Computed values

C₁₆N₈H₄₈Br₃Cl [P1, No. 1] | LDA (remark: doubtful: it includes the strain energy of another functional's geometry) | enthalpy of mixing ΔH_mix from the P21/c end members C₄N₂H₁₂Br and C₄N₂H₁₂Cl: 0.424 meV/atom